First-principles data

At the harmonic transition-state theory on optB88-vdW//rev-vdW-DF2 level, dissociation of adsorbed SiCl4 into SiCl3* and Cl* on Si-terminated NiSi2(111) bearing 5.2 CH2CHCH2 per nm² (slab area 1.15 × 10⁻¹⁴ cm² per cell) (remark: the same calculation in rev-vdW-DF2 missed its lab check on clean surfaces' barriers; the layer has a lower arrangement that the search missed; the surface itself rearranges; the search may have missed a lower arrangement of the layer; the barrier may be too low, as DFT didn't follow the whole path; may be too fast, as any rise to the separated fragments isn't counted) shows a log10 of the reactive sticking coefficient at 300 °C, neglecting site blocking by the layer of -16.8. According to HSE, substitutional nitrogen on the oxygen site in θ-Al2O3 (space group C2/m, monoclinic) (O site type: 3 × Al at mean 1.83 Å, spin polarization 1 μB at q = +2 and 0 μB at q = +1, metastable minimum used for q = +1) (remark: such values missed their lab check) has an emission bandwidth at 0 K for electron capture by a center of charge +2 of 0.69 eV. According to r²SCAN, a Ga atom (bonded to 4 O; 3.64 Å from the defect) at interstitial H (charge -1; as H on metal; nearest metals Zn at 1.6 Å, Ga at 1.9 Å, Ga at 2.7 Å, Zn at 2.7 Å and Zn at 3.6 Å) in In-Ga-Zn oxide (amorphous, 1:3:2 metal atomic ratio) (remark: not checked against measurements; a learned potential made the glass; usually not the lowest form at this charge; without the cell's charged background, about 0.2 eV higher per unit of positive charge; with the core hole its sign may differ) has an initial-state contribution to the Ga 1s binding energy shift from the average over Ga atoms in the defect-free film of -0.28 eV and an initial-state ΔBE(Ga 1s) vs. the same atom without the defect of -0.19 eV. At the ωB97M-V/SMD//B3LYP-D4 with no outer waters level, [Ru(C2H3O2)2(OH)(H2O)3](aq) (octahedral, doublet, ligand bound by 2 carboxyl O; ligand, in any protonation state: acetate) shows a highest occupied orbital eigenvalue ε_H of -8.967 eV, a lowest virtual orbital energy ε_L (possibly a diffuse state) of -0.318 eV, an implicit solvation energy of -125.8 kJ/mol and a dipole moment of 5.48 D. According to optB86b-vdW on r2SCAN geometries, manganese diffusion by exchange with a vacancy in IrAl intermetallic (space group Pm-3m, cubic) (substitutional on the Ir site, paired with V_Ir) (remark: the same calculation in r2SCAN missed its lab check; may not be converged with the cell's size; an upper bound) has an activation energy for diffusion with a frozen-in vacancy concentration of 4.58 eV. According to GGA-PBEsol, the band of the O-H stretch of hydrogen-bonded OH bonded to two Hf (the higher in wavenumber of 2 such; one mode per cell) at the reacting site after the step O-H* + MoF6 → O-MoF5* + HF on hydroxylated monoclinic HfO2(-111), with 2.3 terminal OH and 2.3 bridging OH per nm² (1.3 nm² cell) (remark: other bonds also changed, which the equation doesn't show; the product may have lower forms) has a bond length averaged over the stretching bonds of 0.980 Å. According to PW6B95-D3(BJ)//ωB97X-D3(BJ), the gas-phase reaction MoCp2 + C6H5OH → MoH(OC6H5)Cp2 (second reactant: a molecular model of a phenolic hydroxyl; surface modeled: an oxidised carbon mask, or a resist) (remark: not checked against measurements) has an activation enthalpy at 298 K relative to the separated reactants on the triplet surface of 80.0 kJ/mol. At the DD-r2SCAN level, substitutional yttrium on the zirconium site in O4SiZr (space group I41/amd, tetragonal) (total magnetization (μB): 1 for q = 0, 0 for q = -1) (remark: such values missed their lab check) shows an E_rel (q = 0, from the q = -1 geometry) of 0.78 eV, a Huang–Rhys factor for lattice relaxation after the charge-state change -1 → 0, evaluated in charge state 0 of 18, an effective vibrational energy ħΩ of the charge 0 state along the 0/-1 configuration coordinate of 34 meV, an E_rel (q = -1, from the q = 0 geometry) of 1.71 eV, a Huang–Rhys factor for lattice relaxation after the charge-state change 0 → -1, evaluated in charge state -1 of 39 and an effective vibrational energy ħΩ of the charge -1 state along the 0/-1 configuration coordinate of 39 meV.